DFT results

## polar orthorhombic HfO₂ (Pca2₁, #29), Y on the Hf site paired with Al on the Hf site
HSE06 hybrid DFT results
remark: the host may rearrange around Al_Hf–Y_Hf(+2); the host may rearrange around Al_Hf(+1); the host may rearrange around Y_Hf(+1)
pairing energy (Al_Hf⁺ + Y_Hf⁺ → (Al_Hf-Y_Hf)²⁺, positive means attraction): 1.40 eV

## Cu2MgSiTeSe3 (Cm), Al on Mg's site
HSE06 hybrid DFT results
charge-state transition level (+/0) referenced to the VBM: 1.55 eV
donor ionization energy (+/0): 0.22 eV

## epsilon-Fe₂N, dilute Si dopant
r2SCAN meta-GGA results
remark: it replaces Fe
enthalpy of solution at saturation: 3.20 eV
solute misfit volume: 1.9 Å³ per solute atom

## AgPS (Pnma), P vacancy
r2SCAN with HSE06 band edges results
ZPL for capture of a valence-band hole (initial charge state 0): 0.49 eV
Franck–Condon shift for hole capture at charge 0: 0.46 eV
mean phonon energy ħω for hole capture at q = 0: 22 meV
lower-bound Huang-Rhys factor for capture of a hole by the defect with charge 0: 21.1
classical hole capture barrier (q = 0): 0.00 eV

## WSe₂ (tungsten selenide) (R3m, #160)
r2SCAN+rVV10 results
E_exfol: 22.5 meV/Å²
energy per atom required to isolate a layer from the bulk: 71 meV per atom
monolayer IP: 5.35 eV
single-layer electron affinity: 3.66 eV

## Ba₀.₁Ca₀.₉MoO₄ (I4₁/a, #88), random solid solution
HSE06 hybrid DFT results
band gap from the valence band maximum to the conduction band edge near k = (0.38, 0.36, 1): 5.23 eV

## BaGe₃ (barium germanide) (P6₃/mmc, #194), (10-11) surface plane, 2 Ge termination above Ba
r2SCAN meta-GGA results
average surface stress (fxx + fyy)/2 (positive in tension): 0.7 N/m

## CdSiAsP (Cc, #9), O on the P site
HSE06 hybrid DFT results
charge-state transition level (+/−) referenced to the VBM: 1.32 eV
charge-state transition level (+/−) under the CBM: 0.50 eV

## MgMn₂O₄ (magnesium manganese oxide) (Cm, #8), (110) surface plane, half a layer of Mn termination above Mg, from the bulk band edges
r2SCAN+U results
E_vac − E_VBM: 3.67 eV

## Sr₂FeReO₆ (strontium iron rhenium oxide) (I4/m, #87), (001) surface plane, half a layer of Sr₂O₂ termination above FeReO₄
r2SCAN meta-GGA results
shift of the outer O atoms toward the vacuum, relative to the slab midplane: -0.01 Å
shift of the outer Sr atoms toward the vacuum, relative to the slab midplane: -0.40 Å

## sillimanite (Al2SiO5) (Pnma), Al vacancy, site 4a at 0 0 0
r2SCAN with HSE06 band edges results
0–0 transition energy for electron capture starting from charge state -2: 3.02 eV
Franck–Condon relaxation energy on electron trapping by the -2 charge state: 1.47 eV
mean phonon energy of the q → q − 1 electron-capture transition with q = -2: 77 meV
Huang–Rhys factor (lower bound) for electron capture in the -2 charge state: 19.1
classical CC-diagram barrier to nonradiative electron trapping by a defect of charge -2: 0.40 eV
emission maximum assuming radiative electron capture by a center of charge -2: 1.54 eV

## TmRuB₂ (thulium ruthenium boride) (Pnma, #62), (100) surface plane, Ru termination above 2 B
r2SCAN meta-GGA results
average surface stress (fxx + fyy)/2 (positive in tension): 0.3 N/m

## BaGeTeO₆ (P-6c2, #188), Ni on the Te site
r2SCAN with HSE06 band edges results
remark: further charges may be stable
charge-state transition level (+/0) referenced to the VBM: 0.86 eV
donor ionization energy (+/0): 4.09 eV
acceptor ionization energy (0/−): 1.72 eV
charge-state transition level (0/−) under the CBM: 3.23 eV
charge-state transition level (−/2−) referenced to the VBM: 2.65 eV
charge-state transition level (−/2−) under the CBM: 2.30 eV

## Cu₂O (copper oxide) (Pn-3m, #224), Mo hopping between interstitial positions, cuprite, doubly positive
HSE06 hybrid DFT results
remark: The search reached its limit of time before it had tried every likely hop, so a lower path is likelier than usual; The other spins' values for the smaller cell count from the closed shell's lowest compact form, which in r2SCAN lies 0.32 eV above this record's lowest form in that cell
3D migration barrier: 1.03 eV

## Pd₃Bi₂S₂ (palladium bismuth sulfide) (I2₁3, #199), (211) surface plane, S termination above Bi
r2SCAN meta-GGA results
E_vac − EF: 4.62 eV

## Li2PtSb (F-43m), (111) surface, ending in Li over Pt
r2SCAN meta-GGA results
E_vac − EF: 2.94 eV